We ran rev-vdW-DF2 on an ordered monolayer of the thiol C11H24S (R-SH → RS* + ½ H2, R = undecyl) on (110) face of bare tungsten (molecular coverage 4.72 nm⁻², 1 per periodic cell) and found that its number of gauche torsions along the tails, N<sub>g</sub> is 0 per cell, its mean molecule–substrate bond count is 3 per molecule and its average S–W bond length (molecule–surface) is 2.50 Å.